formula & space group & system & method & remark & result \\
\hline
SiC & F$\bar{4}$3m, no. 216 & F interstitial at the Si-core Lomer dislocation, Burgers vector 1/2⟨110⟩, line along ⟨110⟩, glide plane (001), core structure: 5/7 ring, one defect per 12.3 Å of line & dielectric-dependent r2SCAN hybrid on r2SCAN geometries & the same calculation in r2SCAN missed its lab check in Si; the crystal between the cell's cores is strongly sheared & binding energy to the dislocation in charge state +1 (positive = attractive) 5.01 eV \\
GaAs & F$\bar{4}$3m, no. 216 & Zn_Ga at the Ga core of the Lomer edge dislocation, Burgers vector 1/2⟨110⟩, line along ⟨110⟩, glide plane (001), core structure: 5/7 ring, one defect per 16.0 Å of line & dielectric-dependent r2SCAN hybrid on r2SCAN geometries & the same calculation in r2SCAN missed its lab check in Si; may be much too strong, as the cell's other dislocations add to the shear; includes the potential of a charged line, which depends on the cell; the crystal between the cell's cores is strongly sheared & binding energy to the dislocation in charge state -1 (positive = attractive) 0.07 eV \\
GaN & P6$_{3}$mc, no. 186 & Ga-site Cu at an a-type TED, Burgers vector 1/3⟨11-20⟩, line along [0001], glide plane (1-100), core structure: 8 ring, one defect per 10.4 Å of line & r²SCAN & this method missed its lab check in Si; the clean core has a lower form, which was corrected for & binding energy to the dislocation (positive = attractive) at a Fermi level 0.5 eV above the VBM 1.92 eV; binding energy to the dislocation (positive = attractive) at a Fermi level 2.03 eV above the VBM 1.69 eV \\
InP & F$\bar{4}$3m, no. 216 & Ge substituting for P at the In core of a 90° Shockley partial, Burgers vector 1/6⟨112⟩, line along ⟨110⟩, glide plane (111), core structure: glide set, with the double-period reconstruction, one defect per 16.7 Å of line & HSE06 on r2SCAN geometries & the same calculation in r2SCAN missed its lab check in Si; includes the potential of a charged line, which depends on the cell & binding energy to the dislocation, positive if they attract, Fermi level 64% of the way up the gap, charge +1 at the core and -1 in the bulk 0.85 eV; binding energy to the dislocation in charge state -1 (positive = attractive) 0.33 eV \\
GaSb & F$\bar{4}$3m, no. 216 & Si_Sb at the Sb core of the 90° Shockley partial dislocation, Burgers vector 1/6⟨112⟩, line along ⟨110⟩, glide plane (111), core structure: glide set, with the double-period reconstruction, one defect per 17.3 Å of line & dielectric-dependent r2SCAN hybrid on r2SCAN geometries & the same calculation in r2SCAN missed its lab check in Si; includes the potential of a charged line, which depends on the cell; an electronic state is unsure & binding energy to the dislocation in charge state -1 (positive = attractive) 0.40 eV \\
Nb & Im$\bar{3}$m, no. 229 & phosphorus replacing niobium at the pure edge (1/2)⟨111⟩ dislocation, Burgers vector 1/2⟨111⟩, line along ⟨112⟩, glide plane (110), one defect per 8.0 Å of line & RPBE on PBEsol geometries & the same calculation in r2SCAN missed its lab check in other metals & dislocation binding energy E$_{b}$ (E$_{b}$ > 0 means attraction) 1.14 eV \\
AlAs & F$\bar{4}$3m, no. 216 & missing aluminum atom at the arsenic-terminated core of the 30° Shockley partial, Burgers vector 1/6⟨112⟩, line along ⟨110⟩, glide plane (111), core structure: glide set, with its core atoms paired along the line, one defect per 16.1 Å of line & HSE06 on r2SCAN geometries & the same calculation in r2SCAN missed its lab check in Si; includes the potential of a charged line, which depends on the cell & binding energy to the dislocation in charge state -2 (positive = attractive) 1.30 eV; binding energy to the dislocation in charge state +1 (positive = attractive) 1.48 eV; binding energy to the dislocation in charge state -1 (positive = attractive) 1.22 eV; binding energy to the dislocation in charge state -3 (positive = attractive) 1.23 eV \\
GaP & F$\bar{4}$3m, no. 216 & Ni substituting for Ga at the P core of a 30° Shockley partial, Burgers vector 1/6⟨112⟩, line along ⟨110⟩, glide plane (111), core structure: glide set, with its core atoms paired along the line, one defect per 15.4 Å of line & r²SCAN & this method missed its lab check in Si; includes the potential of a charged line, which depends on the cell & binding energy to the dislocation (positive = attractive) at a Fermi level 0.29 eV above the VBM 0.61 eV; binding energy to the dislocation (positive = attractive) at a Fermi level 1 eV above the VBM 0.79 eV \\
Ge & Fd$\bar{3}$m, no. 227 & Zn replacing Ge at the 90° Lomer dislocation, Burgers vector 1/2⟨110⟩, line along ⟨110⟩, glide plane (001), core structure: 5/7 ring, one defect per 16.1 Å of line & dielectric-dependent r2SCAN hybrid on r2SCAN geometries & the same calculation in r2SCAN missed its lab check in Si; an electronic state is unsure; the crystal between the cell's cores is strongly sheared & binding energy to the dislocation in charge state -2 (positive = attractive) 1.01 eV \\
Ag & Fm$\bar{3}$m, no. 225 & C interstitial at the 1/2⟨110⟩ edge dislocation, Burgers vector 1/2⟨110⟩, line along ⟨112⟩, glide plane (111), one defect per 9.9 Å of line & GGA-PBEsol & the same calculation in r2SCAN missed its lab check & dislocation binding energy E$_{b}$ (E$_{b}$ > 0 means attraction) 0.29 eV \\
BP & F$\bar{4}$3m, no. 216 & interstitial Cu at the core of the 30° Shockley partial dislocation with B core atoms, Burgers vector 1/6⟨112⟩, line along ⟨110⟩, glide plane (111), core structure: glide set, with its core atoms paired along the line, one defect per 12.8 Å of line & HSE06 on r2SCAN geometries & the same calculation in r2SCAN missed its lab check in Si; includes the potential of a charged line, which depends on the cell & binding energy to the dislocation (positive = attractive) at a Fermi level 0.16 eV above the VBM 2.04 eV; binding energy to the dislocation (positive = attractive) at a Fermi level 1.69 eV above the VBM 2.04 eV \\
Si & Fd$\bar{3}$m, no. 227 & 90° Shockley partial dislocation with an Pt interstitial, Burgers vector 1/6⟨112⟩, line along ⟨110⟩, glide plane (111), core structure: glide set, with the single-period reconstruction, one defect per 15.4 Å of line & r²SCAN & this method missed its lab check; the clean core has a lower form, which was corrected for & binding energy to the dislocation (positive = attractive) at a Fermi level 0.08 eV above the VBM 1.20 eV; binding energy to the dislocation (positive = attractive) at a Fermi level 0.59 eV above the VBM 1.20 eV \\
BAs & F$\bar{4}$3m, no. 216 & interstitial O at the core of the 90° Shockley partial dislocation with B core atoms, Burgers vector 1/6⟨112⟩, line along ⟨110⟩, glide plane (111), core structure: glide set, with the double-period reconstruction, one defect per 13.5 Å of line & dielectric-dependent r2SCAN hybrid on r2SCAN geometries & the same calculation in r2SCAN missed its lab check in Si & binding energy to the dislocation in charge state 0 (positive = attractive) 2.38 eV \\
CdTe & F-43m & interstitial Cu at the Te core of the 30° Shockley partial, Burgers vector 1/6⟨112⟩, line along ⟨110⟩, glide plane (111), lowest core structure found, one defect per 18.5 Å of line & r²SCAN & this method missed its lab check in Si; includes the potential of a charged line, which depends on the cell & binding energy to the dislocation in charge state +1 (positive = attractive) 1.20 eV \\
ZnSe & F$\bar{4}$3m, no. 216 & As substituting for Se at the Zn core of a 30° Shockley partial, Burgers vector 1/6⟨112⟩, line along ⟨110⟩, glide plane (111), core structure: glide set, unreconstructed, one defect per 16.0 Å of line & r²SCAN & this method missed its lab check in Si; includes the potential of a charged line, which depends on the cell & binding energy to the dislocation (positive = attractive) at a Fermi level 0.57 eV above the VBM 0.68 eV; binding energy to the dislocation (positive = attractive) at a Fermi level 1.56 eV above the VBM 0.68 eV \\
Cu & Fm$\bar{3}$m, no. 225 & substitutional Bi (Cu site) at the 1/2⟨110⟩ dislocation of 60° character, Burgers vector 1/2⟨110⟩, line along ⟨110⟩, glide plane (111), one defect per 7.6 Å of line & r2SCAN on PBEsol geometries & this method missed its lab check & dislocation binding energy E$_{b}$ (E$_{b}$ > 0 means attraction) 0.73 eV \\
BN & F$\bar{4}$3m, no. 216 & V_N at the perfect screw dislocation core, Burgers vector 1/2⟨110⟩, line along ⟨110⟩, lowest core structure found, one defect per 10.2 Å of line & HSE06 on r2SCAN geometries & the same calculation in r2SCAN missed its lab check in Si & binding energy to the dislocation in charge state +1 (positive = attractive) 2.08 eV \\
AlSb & F$\bar{4}$3m, no. 216 & interstitial Cu at the core of the 30° Shockley partial dislocation with Al core atoms, Burgers vector 1/6⟨112⟩, line along ⟨110⟩, glide plane (111), core structure: glide set, with its core atoms paired along the line, one defect per 17.5 Å of line & HSE06 on r2SCAN geometries & the same calculation in r2SCAN missed its lab check in Si; includes the potential of a charged line, which depends on the cell & binding energy to the dislocation (positive = attractive) at a Fermi level 0.28 eV above the VBM 0.48 eV; binding energy to the dislocation (positive = attractive) at a Fermi level 1.35 eV above the VBM 0.27 eV \\
ZnS & F$\bar{4}$3m, no. 216 & substitutional N on the S site at a perfect screw dislocation, Burgers vector 1/2⟨110⟩, line along ⟨110⟩, core structure: shuffle set, in the middle of a six-membered ring, one defect per 15.2 Å of line & dielectric-dependent r2SCAN hybrid on r2SCAN geometries & the same calculation in r2SCAN missed its lab check in Si & binding energy to the dislocation in charge state -1 (positive = attractive) 0.23 eV \\
AlN & P6$_{3}$mc, no. 186 & Be interstitial at a threading edge dislocation, Burgers vector 1/3⟨11-20⟩, line along [0001], glide plane (1-100), core structure: 4 ring, one defect per 10.0 Å of line & r²SCAN & this method missed its lab check in Si; the clean core has a lower form, which was corrected for & binding energy to the dislocation (positive = attractive) for a mid-gap Fermi level, charge state 0 at the core and +2 in the bulk 4.57 eV; binding energy to the dislocation in charge state +2 (positive = attractive) 2.56 eV; binding energy to the dislocation in charge state +1 (positive = attractive) 4.27 eV; binding energy to the dislocation in charge state 0 (positive = attractive) 6.54 eV \\